When V3Pd6Cu2Ag (Cmmm) is calculated with LDA (remark: doubtful: it includes the strain energy of another functional's geometry), the formation energy per atom is -0.2 eV per atom.
We ran r²SCAN on Ga4InAsSb4(11-20) (R3m) (4.3 Å thick layer) and found that its electron affinity χ is 3.8 eV.
We ran r²SCAN on a neutral arsenic monovacancy (site 1 of 4) in beryllium arsenide BeAs2 (P21/c) (simulation box of 48 atoms) and found that its avg. 1NN radial relaxation around the defect (+ outward, − inward) is 0.022 Å and its maximum host-atom displacement is 0.266 Å.
When an isolated sheet of iridium nickel selenide IrNiSe4 (C2/m) (2 ML) is calculated with r²SCAN+D3(BJ), the WF is 5.5 eV.
We ran optB88-vdW on Pt substituting for Ir in La2Ir3Ga (R-3m) (1 in 12) and found that its N(E) within ~0.4 eV of E_F is 0.544 states/eV per atom.
When CuAsO4 (I41md) is calculated with SevenNet-l3i5+D3(BJ) (machine-learned potential), the bulk modulus is 190 GPa.
When a neutral chromium monovacancy in intermetallic CrNi3 (P63/mmc) (supercell of 24 atoms, under nickel-rich conditions) is calculated with HSE (remark: doubtful: it includes the strain energy of another functional's geometry), the energy of formation is 1.4 eV.
When a neutral Mo-on-W antisite (next to 2 Mo and 6 W) in W8Mo (I4/mmm) (27-atom cell, W-rich) is calculated with PET-OMAD-S (machine-learned potential), the energy of formation is 0.0 eV.
When a neutral Sb interstitial in HfZr3Sb2As2 (P3m1) (32-atom cell) is calculated with r²SCAN+rVV10, the N(E) within ~0.4 eV of E_F is 0.380 states/eV per atom.
When an isolated sheet of indium(III) sulfide (In2S3) (Cmc21) (2 ML) is calculated with rVV10, the cleavage energy E_cl is 0.4 J/m2.
We ran GGA-PBEsol on intermetallic Sc3HfCu2 (P4mm) and found that its volume is 19 Å3/atom.
When the (100) surface of LaVO3 (Pnma) (11.0 Å film) is calculated with HSE (remark: not the ground state; doubtful: it includes the strain energy of another functional's geometry), the surface energy is 1.3 J/m2.